Task: estimate the TASK on r2SCAN geometries result for InP (F-43m) with Hg on 3.12% of the In sites (6.1×10²⁰ cm⁻³) (periodic array of neutral dopants, at the undoped r2SCAN+rVV10 lattice, no spin-orbit coupling) (remark: not checked against measurements).
Answer: Fermi level depth below the valence band maximum (undoped host, rigid-band approximation, same hole concentration) 0.183 eV and electronic density of states at EF from the undoped band structure, held rigid with the same number of valence band holes 5.1e+21 per eV per cm³

Task: estimate the r2SCAN with semicore states result for an O atom (bonded to 4 In at 2.08 to 2.29 Å) (the higher in coupling of 2 such) in amorphous form of In2O3 (quenched structure 6, no defects) (remark: such values missed their lab check; a learned potential made the glass).
Answer: ¹⁷O QCC (C_Q) 2.25 MHz

Task: estimate the RPBE on rescaled r2SCAN geometries result for an isolated 0.71 nm thick (111) slab of cubic gold in Fm-3m, #225 (slab of 3 atomic layers, ordered O adlayer (6.8 atoms/nm²) on the top surface) (remark: this method missed its lab check on elements' work functions; partly reconstructed from the ideal cut).
Answer: mean work function φ (upper and lower surfaces) 5.59 eV

Q: What does RPBE on r2SCAN geometries give for the recoil ejection of HCl from the surface of HCl-modified (7.2 nm⁻²) reconstructed a-Al2O3 surface with OH (HCl kicked as a whole along the outward surface normal, no covalent bonds to the surface, Cl outermost, 1.11 nm² cell, 0 K) (remark: not checked against measurements; a learned potential made the glass)?
A: The unrelaxed removal energy of neutral HCl (all atoms fixed) is 0.13 eV.

Q: What does DLPNO-CCSD(T)/CBS//B3LYP-D4 plus ωB97M-V/SMD solvation give for the aqueous-phase reaction of OH⁻ with Si(SiH3)2(OH)-SiH3 (Si cluster model) that breaks the Si-Si bond (extra explicit waters: 2, etchant: 1 M, mechanism: associative) (remark: this method missed its lab check)?
A: The activation free energy at 25 °C (largest rise from the reactants or any earlier minimum) is 64.0 kJ/mol and the log10 of the per-bond transition state theory rate in s⁻¹ at 25 °C in 1 M etchant is 1.6.

Task: estimate the r2SCAN+rVV10 result for a Cl atom (in Cl5Si2; bonded to Si; one of 5 alike) of reacted Si2Cl6 (split into Cl5Si2 (on As) and Cl (on Ga)) on bare In0.5Ga0.5As(110) (coverage 0.69 per nm²) (remark: the alloy is an ordered stand-in; other products may be lower).
Answer: r(Cl-Si) 2.03 Å and height relative to the topmost heavy atom of the surface before adsorption 3.9 Å

Task: estimate the PBE0-D3(BJ)/SMD//B3LYP-D4 result for the aqueous cleavage of the B-O bond of B(OH)2-OSi(OH)3 (a cluster model of borosilicate glass) by HF (6 further explicit waters, etchant at 1 mol/L, an alternative to the lowest path found, associative path) (remark: this method missed its lab check).
Answer: activation free energy at 25 °C (largest rise from the reactants or any earlier minimum) 43.5 kJ/mol

Q: What does HSE06 give for V_O with added S near the a-Al2O3/a-InGaZnO4 interface (2.4 Å into the a-InGaZnO4 from interface 1) (remark: one site in one model; the passivant doesn't stay bonded at the defect)?
A: The spin-only total magnetic moment of the supercell, charge state +6 is 0.00 μB, the d_min of the S atom (bond to O, q = +6) is 1.508 Å and the atomic charge of S in the intrinsic atomic orbital basis, charge state +6 is 1.69 e.

Task: estimate the G0W0@ωB97X-D3(BJ)//ωB97X-D3(BJ) result for gaseous SnMe2(NH2)2 (name: diamidodimethyltin).
Answer: IE of occupied level 1, numbered from the top with degenerate levels merged 9.0 eV

Task: estimate the rev-vdW-DF2 result for the elementary step SiH4(ad) → SiH3(ad) + H(ad) on acac-modified Ir(111) (ligand density 1.9 nm⁻²) (1.61 nm² cell, acac: acetylacetonate) (remark: this method missed its lab check on clean surfaces' barriers; an adsorbed state may be short-lived; it may split as it lands; the path may rise further; only an estimate, as no saddle converged).
Answer: Ea from the adsorbed reactant 0.23 eV

Task: estimate the PBEsol result for Mn on the Si site at the (114)[1-10] symmetric tilt grain boundary in C11b MoSi2 (solute concentration at the boundary of 1 atom/0.81 nm²) (remark: not checked against measurements; the fracture surfaces are metastable).
Answer: Rice-Wang strengthening energy per solute atom (positive = strengthening, negative = embrittling), solute in its most stable site on either fracture surface 1.42 eV

Q: What does rev-vdW-DF2 give for the dissociation of adsorbed Hf(CH3O)(CH3) to adsorbed Hf(CH3) and CH3O on Si-terminated HfSi(210) (lattice constants b < c < a) (remark: this method missed its lab check)?
A: The Ea from the adsorbed reactant is 1.56 eV.

Q: What does LC-ωPBE-D3(BJ)/SMD//B3LYP-D4 give for the oxidative attack of H2O2 on the Ge–Si bond of the Ge(OH)F2–SiH3 cluster model of SiGe in water (multistep oxidation in 1 M etchant with 3 extra explicit solvent waters) (remark: this method missed its lab check; no saddle was found, so a constrained structure stands in for it)?
A: The Gibbs energy of the first transition state relative to the separated reactants (Si-O forms, Ge-Si breaks and H transfer, 25 °C) is 38.4 kJ/mol.

Task: estimate the r²SCAN result for B on As's site in Al8SbAs7 in F-43m (an ordered alloy, on the 4b site with 4 Al neighbours at a mean 2.48 Å).
Answer: minimum B–Al interatomic distance in charge state -2 2.10 Å and displacement of B from the lattice site in charge state -2 0.02 Å

Q: What does PBEsol at r2SCAN's lattice give for N incorporated on the O sublattice neighboring N incorporated on the O sublattice in rhombohedral lanthanum aluminate (q = +1, point group C1)?
A: The N-N bond distance at the defect site is 1.401 Å.

Task: estimate the r²SCAN result for a Ga atom (bonded to 4 O; 3.34 Å from the defect) at interstitial H (charge -1; as a hydroxyl; nearest metals Ga at 2.3 Å, Ga at 2.5 Å, Ga at 2.6 Å, Ga at 2.7 Å and Ga at 2.7 Å) in amorphous ternary oxide containing indium and gallium in a mole ratio of 1 to 5 (remark: such values missed their lab check; a learned potential made the glass; metals trap two of the electrons, and in HSE06 such forms are almost never as stable as charge +1; includes a lasting rearrangement of the glass).
Answer: ⁷¹Ga C_Q 16.9 MHz and η (EFG) 0.66